DFT results

r2SCAN run on GaN (space group P6_3mc) doped with 6.1×10²⁰ cm⁻³ of Si replacing 1.39% of the Ga atoms, periodic array of neutral dopants, at the undoped r2SCAN lattice (remark: the same calculation in HSE06 missed its lab check) finished: change from spin-orbit coupling in the optical effective mass (undoped host with as many electrons in rigid bands) = 0.0 %